First-principles data

compound & case & functional & result \\
\hline
2H-silver aluminate & - & DFT-PBEsol & single-crystal elastic constant C33 499.0 GPa; single-crystal elastic constant C44 20.10 GPa; isotropic Poisson ratio (VRH) 0.333 \\
wurtz-stannite MgCu2SiS4 & biaxial ε∥ = +0.5%, (001) plane & DFT-r2SCAN & hole effective mass (harmonic mean over directions) 0.928 m0 \\